Calculations on MnAu14Ge (Amm2) with HISS yield a D(E) averaged from about 0.4 eV below to about 0.4 eV above EF of 0.271 states/eV per atom, a spin polarisation near the Fermi level of -0.92 % and a largest on-site spin moment of 4.588 μ_B.
With DFT-HSE06, we obtain for zirconium substituting for lanthanum in cubic Ag4LaZn (F-43m) (1/4 substitution) a D(E) averaged from about 0.4 eV below to about 0.4 eV above EF of 0.395 states/eV per atom.
Calculations on zinc substituting for palladium (next to 2 Au and 10 Pd) in cubic AuPd7 (Fm-3m) (1/28 substitution) with r2SCAN+rVV10 yield a D(E) averaged from about 0.4 eV below to about 0.4 eV above EF of 1.348 states/eV per atom.
Calculations on tungsten substituting for aluminum (site 3 of 3) in hexagonal Al5Mo (P6322) (1/30 substitution) with DFT-r2SCAN yield a D(E) averaged from about 0.4 eV below to about 0.4 eV above EF of 0.280 states/eV per atom.